{"formula": "PbSn₂HgS₄", "sg": "P2/m, monoclinic", "xc": "r2SCAN", "lattice parameter a [angstrom]": 7.078, "unit-cell parameter b [angstrom]": 4.097, "length of lattice vector c [angstrom]": 7.080, "ρ_calc [g/cm3]": 6.657, "mean NN distance [angstrom]": 2.868, "conventional-cell β [degrees]": 110.0}
{"formula": "ordered Sn₁.₅Si₀.₅C", "sg": "P1, triclinic", "case": "under an applied pressure of 5 GPa", "xc": "r2SCAN", "lattice parameter a [angstrom]": 3.685, "unit-cell parameter b [angstrom]": 5.485, "length of lattice vector c [angstrom]": 6.347, "ρ_calc [g/cm3]": 6.131, "mean NN distance [angstrom]": 1.939, "average Sn-site bond length (first coordination sphere) [angstrom]": 2.251}